Computed values

1. N_O near the a-HfO2/a-InGaZn4O7 interface, site with 2 Hf and 1 Zn neighbors in amorphous InGaZn4O7, 0.2 Å away from interface 2: hybrid DFT (HSE06) (remark: one site in one model; this method missed its lab check) one third of the trace of the 14N hyperfine tensor A, atom with the most spin, charge state 0 23.1 MHz
2. O vacancy with added NH near the a-HfO2/a-SiO2 interface, 1.2 Å deep in a-HfO2, measured from interface 1: hybrid DFT (HSE06) (remark: one site in one model; the passivant doesn't stay bonded at the defect; its depth differs with its charge; this method missed its lab check) one third of the trace of the 14N hyperfine tensor A, atom with the most spin, charge state +5 12.8 MHz